Computed values

formula; symmetry; functional; calculated band gap [eV]
LaRuGa2; Pnma; r2SCAN meta-GGA; 0.00
Y6PtAs2S3; C2/m; r2SCAN meta-GGA; 0.00